Simulation summary

formula & case & theory & remark & result \\
\hline
α-cristobalite SiO2(101) with 4.9 single Si-OH groups per nm² & reaction O-Hf(NEtMe)3* + H2 → O-HfH(NEtMe)2* + HNEtMe (co-reactant's ligand exchange; following O-H* + Hf(NEtMe)4 → O-Hf(NEtMe)3* + HNEtMe; the grafted Hf is bonded to one O and one OH of the surface), cell cross-section 1.63 nm² parallel to the surface & HSE06-D3(BJ)//r²SCAN+rVV10 & r2SCAN+rVV10 missed its lab check on barriers; a lower path may exist & activation barrier from the adsorbed state 1.07 eV; saddle-point energy relative to the separated reactants 0.96 eV; reverse barrier height with respect to the products in their adsorbed state 0.72 eV; overall kinetic barrier for reaction and desorption (largest cumulative climb between any state and a later one) 1.07 eV \\
otherwise H-covered Si(110) & reaction Ga(C2H5)3(g) → Ga(C2H5)2* + C2H5* (dissociative adsorption) at two bonded surface atoms (bare Si and bare Si), 1.25 nm² cell & r²SCAN+rVV10 & this method missed its lab check on barriers; no saddle was found; the barrier from the intact adsorbed state is unknown & Ea from the start of the path 0.00 eV \\